{"formula": "Li2HgSiSe4", "sg": "Pmn21", "xc": "hybrid DFT (HSE06)", "calculated bandgap [eV]": 2.38}